Calculated properties

Calculations on Mg3ZnO4 (space group Cmmm) (-1.2% biaxial strain in the (001) plane) with MACE-MPA-0 (machine-learned potential) yield a strain-induced change in total energy of 2.990 meV atom⁻¹ and a mean in-plane stress σ_∥ (positive = tensile) of -4.156 GPa. Calculations on PtNi3Al4 (space group R3) (-0.5% uniaxial strain along [0001]) with AM05 (remark: doubtful) yield an electronic density of states near the Fermi level (within about 0.2 eV) of 0.255 states/eV per atom. Calculations on tetragonal ordered CdS0.5Se0.5 (space group P4/mmm) with DFT (LDA) (remark: doubtful) yield an electronic density of states near the Fermi level (within about 0.4 eV) of 0.156 states/eV per atom. Calculations on TiTaNbCo9 (space group P4mm) (+0.8% biaxial strain in the (100) plane) with DFT-PBE yield a volume per atom of 11.9 A^3/atom. With HSE06@PBE, we obtain for B1 LiCl a calculated VBM–CBM gap of 7.88 eV. In experiments on it, the band gap is 9.4 eV (rock salt, mostly low-temperature values). Calculations on trigonal In2GaYN4 (space group P3m1) with PET-MAD-S 1.6 (machine-learned potential) yield an elastic stiffness coefficient c44 of 38.42 GPa. With SCAN, we obtain for rock salt ScS an electronic density of states near the Fermi level (within about 0.2 eV) of 0.513 states/eV per atom and an average v_F of 7.530 10⁵ m/s. Calculations on trigonal YLuO3 (space group P3m1) (+2.4% biaxial strain in the (0001) plane) with DFT-PBE yield a calculated VBM–CBM gap of 4.18 eV. With DFT-PBEsol, we obtain for SbTe4 (space group P4/mcc) (+0.8% biaxial strain in the (001) plane) a volume per atom of 31.0 A^3/atom. Calculations on orthorhombic Dy4FeNi2Si12 (space group Pmm2) with DFT-PBE yield a volume per atom of 17.0 A^3/atom. With DFT-PBEsol, we obtain for orthorhombic Sn2SiGeO8 (space group Pmmm) an effective mass of electrons of 0.22 mₑ. Calculations on orthorhombic Ce2ZrO6 (space group Immm) (+0.5% biaxial strain in the (100) plane) with DFT-PBE yield a lattice parameter a of 3.780 Å, a cell length b of 5.377 Å, a cell length c of 11.36 Å, a volumetric mass density of 6.723 g/cc, a mean nearest-neighbor separation of 2.270 Å and a minimum first-shell coordination distance d_min of Ce of 2.343 Å. With DFT-PBE, we obtain for hexagonal GaPb (space group P6_3/mmc) a volume per atom of 27.6 A^3/atom. With r2SCAN+rVV10, we obtain for hexagonal InGaO3 (space group P63/mmc) (+3% uniaxial strain along [0001]) an effective mass of electrons of 0.21 mₑ. Calculations on monoclinic Hf2N2O (space group Cm) (+2.25% shear strain between [010] and [100]) with DFT-PBEsol yield a mean nearest-neighbor separation of 2.095 Å, a minimum first-shell coordination distance d_min of Hf of 2.031 Å and a d_max from Hf to its first coordination shell of 2.664 Å. Calculations on orthorhombic CdHgSTe (space group Pmm2) with DFT (LDA) yield a volume per atom of 28.9 A^3/atom.